Computed values

elementary step SiH4* + Cl* ⟶ SiH3* + HCl* on Cl-precovered Mo(110) at 8.9 Cl per nm², supercell area of 1.12 nm²; harmonic transition-state theory on RPBE//rev-vdW-DF2 (remark: an adsorbed state may be short-lived; it may split as it lands; a lower path, on which other bonds change too, may exist; only an estimate, as no saddle converged); log10 of the forward rate constant in s⁻¹ at 200 °C, per site at unit coverages -16.0; log10 of the forward rate constant in s⁻¹ at 300 °C, per site at unit coverages -11.4; log10 of the forward rate constant in s⁻¹ at 400 °C, per site at unit coverages -8.2